Simulation summary

## LuBrF₂ (space group #164)
PBE0 results
computed band gap: 6.16 eV

## Bi₂O₅Se (space group #9)
r2SCAN results
electronic permittivity by r2SCAN: 5.59

## LiCrP2S6 (space group P2/c)
PBE results
formation energy: -0.58 eV/atom

## Ac₆Sr₂O₁₁ (space group #166), compare: mixture
LDA results
volume in LDA: 17.33 Å³ per atom
formation energy in LDA: -3.471 eV per atom

## SnLa₂I₂ (space group #166)
rev-vdW-DF2 results
volume: 39.6 Å³/atom

## BeNiMn₂ (space group #51), spin-restricted
r2SCAN+rVV10 results
formation energy: 0.10 eV/atom

## Li₈Sb₂O₁₀ (space group #2)
HSE06 results
computed least direct gap: 5.07 eV

## ZnMn4O5 (space group I-4), start: r²SCAN
spin-polarised G₀W₀@r2SCAN results
margin from the conduction edge up to the lowest empty d level by G0W0 from r2SCAN: 2.74 eV

## ZnNi₃CaGe (space group #189)
r2SCAN results
computed band gap: 0.00 eV

## CuLuGe (space group #194), spin-restricted
r2SCAN results
density: 9.60 g/cm³
cohesive energy: 4.73 eV/atom
states at Fermi level: 0.25 per eV per atom

## ordered Ga₀.₅Al₁.₅O₃ (space group #148)
r2SCAN results
formation energy: -2.99 eV/atom

## tetragonal LaOCl
r2SCAN+rVV10 results
density: 5.45 g/cm³
energy above competing phases: -224 meV/atom
cohesive energy: 6.38 eV/atom
experiment: density 5.41 g/cm³ (PbFCl type, X-ray density from lattice constants, X-ray diffraction)